Computed values

Fe-Pd compound FePd4 in I4/m / r²SCAN / crystal density 11.01 g/cm^3 / energy above the lowest-energy combination of other phases 26 meV/atom / cohesive energy of the solid 4.34 eV atom⁻¹ / density of states at the Fermi level 0.82 per eV per atom
dysprosium gallium oxide Dy3GaO6 in Cmc2_1 / HSE (remark: 4f levels left out) / computed lowest direct bandgap 5.46 eV / computed SOC-corrected band gap 5.32 eV